Simulation summary

| compound | space group | theory | formation energy [eV/atom] |
|---|---|---|---|
| Co<sub>3</sub>GeSn<sub>5</sub> | C2/m | r²SCAN | 0.1 |